First-principles data

Calculations on BiAuF₆ (Fm3̄m) with hybrid DFT (HSE06) yield a computed band gap of 0.00 eV. Calculations on LaY3Hf4O14 (R-3m) (-1% biaxial strain in the (0001) plane) with DFT (r2SCAN) yield an electron effective mass of 0.69 m_e. Calculations on Sn₃Pd₇ (C2/m) ((001) in-plane biaxial strain of +3%) with DFT (r2SCAN) yield a volume of 16.9 Å³/atom. With MACE-MPA-0+D3(BJ) (machine-learned potential), we obtain for SbGaO₃ (P4mm) a lowest optical phonon at the zone centre (negative if imaginary) of -113.7 cm⁻¹.